Calculated properties

Formula  Space group  System  Method  Formation energy [eV/atom]  lab value
BiCu4O3  P-1  -  r2SCAN+rVV10  -0.65  -
TaC  P63/mmc  no spin  r²SCAN  -0.67  TaC (Fm-3m): formation enthalpy -143.6 kJ/mol (298 K)
SrFe6Sb  P-6m2  -  r²SCAN  0.30  -
CuZr2N3  R3m  -  r²SCAN  -1.25  -
Ti2MoCr  Pmma  -  r²SCAN  -0.02  -
Y6Co13Cu5  Amm2  -  r²SCAN  -0.12  -
Nb5CuB3  I4/mcm  -  r²SCAN  -0.48  -
WFe3C  P4/mmm  -  r²SCAN  0.11  -